Tl2Ga2SeTe3 (Pma2) by revPBE (remark: doubtful: it includes the strain energy of another functional's geometry) -> energy relative to the ordered Fmm2 structure 0.934 meV per atom